Calculated properties

perovskite SrBiO3; derived from AMSET without the carriers' screening of phonons (r2SCAN's bands fitted to HSE06's, with spin-orbit coupling), and from the phonons' Boltzmann equation (r2SCAN); n-type zT_max at 600 K with κ_lat extrapolated from 300 K 0.183
trigonal CaZn2P2 in P-3m1; derived from AMSET without the carriers' screening of phonons (r2SCAN's bands fitted to HSE06's, with spin-orbit coupling), and from the phonons' Boltzmann equation (r2SCAN); n-type zT_max at 600 K with κ_lat extrapolated from 300 K 0.3968